When unstrained MgF2 (P42/mnm) is measured, the refractive index is 1.378 (at 1000 nm, Kodak Irtran 1) and the size of the birefringence is 0.012 (single crystal, green light, optically positive). When unstrained MgF2 (rutile, P42/mnm) is measured, the electronic permittivity is 1.9. At the DFT-PBE level, rutile MgF2 (P42/mnm) (+2% biaxial strain in the (001) plane, other dimensions held) shows a lowest Γ-point phonon frequency excluding acoustic modes (imaginary reported as negative) of 104.5 cm⁻¹, an average high-frequency dielectric constant of 1.963, a long-wavelength index of refraction (isotropic average) of 1.401 and a Δn (ne − no) of 0.010.

At the DFT-PBE level, SnSi2O6 (C2) shows a lowest Γ-point phonon frequency excluding acoustic modes (imaginary reported as negative) of 101.2 cm⁻¹ and an average high-frequency dielectric constant of 2.753.

At the RPBE level, TlAgI2 (P4/mmm) shows a lowest Γ-point phonon frequency excluding acoustic modes (imaginary reported as negative) of -53.86 cm⁻¹.

At the PET-MAD-S 1.6 (machine-learned potential) level, ordered GaAs0.5Sb0.5 (P3m1, No. 156) (on the lattice of Al2AsSb) shows a lowest Γ-point phonon frequency excluding acoustic modes (imaginary reported as negative) of 57.43 cm⁻¹.